Computed values

With an independent-particle absorption spectrum (r2SCAN+rVV10, shifted to HSE06's gap), we obtain for tetragonal RaBeCl₄ (No. 88) (gap: HSE06, wavelength: 589, thickness: 500) a calculated height of the onset of absorption above the band gap of 0.14 eV, a spread of the onset of absorption between polarisations of 0.29 eV, an absorption coefficient at 589 nm of 0.00 per μm, a limiting solar efficiency of a film 500 nm thick of 0.0 %, a refractive index at 589 nm of 1.75 and a birefringence at 589 nm of 0.007.
With an independent-particle absorption spectrum (r2SCAN+rVV10, shifted to HSE06's gap), we obtain for orthorhombic CsKTe₃ (No. 44) a calculated height of the onset of absorption above the band gap of 0.64 eV.
Calculations on monoclinic Li₂Tl₂SiO₄ (No. 5) (gap: G0W0, wavelength: 589, thickness: 500) with an independent-particle absorption spectrum (r2SCAN, shifted to G0W0's gap) yield a calculated height of the onset of absorption above the band gap of 0.42 eV, a refractive index at 589 nm of 1.97 and a birefringence at 589 nm of 0.099.
Calculations on CsGaCl4 (I41/a) (gap: HSE06, wavelength: 589, thickness: 500) with an independent-particle absorption spectrum (r2SCAN+rVV10, shifted to HSE06's gap) yield a calculated height of the onset of absorption above the band gap of 0.14 eV, a refractive index at 589 nm of 1.64 and a birefringence at 589 nm of 0.004.
Calculations on cubic LiVRhGa (No. 216) (gap: G0W0, wavelength: 589, thickness: 500) with an independent-particle absorption spectrum (r2SCAN+rVV10, shifted to G0W0's gap) yield a calculated height of the onset of absorption above the band gap of 0.43 eV, a spread of the onset of absorption between polarisations of 0.00 eV, an absorption coefficient at 589 nm of 98.04 per μm, a limiting solar efficiency of a film 500 nm thick of 8.9 %, a refractive index at 589 nm of 2.84 and a birefringence at 589 nm of 0.000.
With an independent-particle absorption spectrum (r2SCAN, shifted to HSE06's gap), we obtain for Li4Mg2ON2 (P-3m1) (gap: HSE06, wavelength: 589, thickness: 500) a calculated height of the onset of absorption above the band gap of 0.03 eV, a spread of the onset of absorption between polarisations of 0.32 eV, an absorption coefficient at 589 nm of 0.00 per μm, a limiting solar efficiency of a film 500 nm thick of 0.0 % and a Abbe number of 23.1.
Calculations on monoclinic LiTaMoO₆ (No. 14) (gap: G0W0, wavelength: 285, thickness: 500) with an independent-particle absorption spectrum (r2SCAN, shifted to G0W0's gap) yield a calculated height of the onset of absorption above the band gap of 0.08 eV, a refractive index at 285 nm of 3.31 and a birefringence at 285 nm of 0.182.
With an independent-particle absorption spectrum (r2SCAN, shifted to HSE06's gap), we obtain for CaCd(SeCN)4 (P-1) (gap: HSE06, wavelength: 589, thickness: 500) a calculated height of the onset of absorption above the band gap of 0.18 eV and a spread of the onset of absorption between polarisations of 0.10 eV.
With an independent-particle absorption spectrum (r2SCAN, shifted to HSE06's gap), we obtain for tetragonal NaPbSeBr (No. 129) (gap: HSE06, wavelength: 589, thickness: 500) a calculated height of the onset of absorption above the band gap of 0.01 eV, a spread of the onset of absorption between polarisations of 0.24 eV, an absorption coefficient at 589 nm of 8.49 per μm, a limiting solar efficiency of a film 500 nm thick of 30.8 %, a refractive index at 589 nm of 3.57 and a birefringence at 589 nm of 1.434.
With an independent-particle absorption spectrum (r2SCAN, shifted to G0W0's gap), we obtain for rock-salt LiCl (gap: G0W0, wavelength: 157, thickness: 500) a calculated height of the onset of absorption above the band gap of 0.00 eV, a spread of the onset of absorption between polarisations of 0.00 eV, an absorption coefficient at 157 nm of 0.00 per μm, a limiting solar efficiency of a film 500 nm thick of 0.0 % and a Abbe number of 71.2.
Calculations on hexagonal Na₄ZnPCl₃ (No. 194) (gap: HSE06, wavelength: 589, thickness: 500) with an independent-particle absorption spectrum (r2SCAN, shifted to HSE06's gap) yield a calculated height of the onset of absorption above the band gap of 0.03 eV, a refractive index at 589 nm of 2.12 and a birefringence at 589 nm of 0.429.
Calculations on orthorhombic As₂O₅ (No. 19) (gap: G0W0, wavelength: 230, thickness: 500) with an independent-particle absorption spectrum (r2SCAN, shifted to G0W0's gap) yield a calculated height of the onset of absorption above the band gap of 0.86 eV, a refractive index at 230 nm of 1.98 and a birefringence at 230 nm of 0.010.
With an independent-particle absorption spectrum (r2SCAN+D4, shifted to HSE06's gap), we obtain for TeSe (P3221) (gap: HSE06, wavelength: 589, thickness: 500) a calculated height of the onset of absorption above the band gap of 0.10 eV, a spread of the onset of absorption between polarisations of 0.21 eV, an absorption coefficient at 589 nm of 23.35 per μm, a limiting solar efficiency of a film 500 nm thick of 29.0 %, a refractive index at 589 nm of 4.53 and a birefringence at 589 nm of 1.288. Experiment gives TeSe (phase not stated) a refractive index of 2.8 (film, at 550 nm).
With an independent-particle absorption spectrum (r2SCAN, shifted to HSE06's gap), we obtain for monoclinic Li₃S₂ (No. 14) (gap: HSE06, wavelength: 330, thickness: 500) a calculated height of the onset of absorption above the band gap of 0.67 eV, a refractive index at 330 nm of 2.33 and a birefringence at 330 nm of 0.290.
Calculations on tetragonal Ba₂UO₂Br₂F₄ (No. 139) (gap: HSE06, wavelength: 318, thickness: 500) with an independent-particle absorption spectrum (r2SCAN, shifted to HSE06's gap) yield a calculated height of the onset of absorption above the band gap of 0.05 eV, a spread of the onset of absorption between polarisations of 0.01 eV, an absorption coefficient at 318 nm of 3.53 per μm, a limiting solar efficiency of a film 500 nm thick of 0.2 % and a Abbe number of 40.6.
Calculations on B2O3 (C2) (gap: HSE06, wavelength: 200, thickness: 500) with an independent-particle absorption spectrum (r2SCAN+rVV10, shifted to HSE06's gap) yield a calculated height of the onset of absorption above the band gap of 0.23 eV, a refractive index at 200 nm of 1.61 and a birefringence at 200 nm of 0.116. Experiment gives B2O3 (amorphous) a refractive index of 1.467. Experiment gives B2O3 (hexagonal, P3121) a size of the birefringence of 0.033.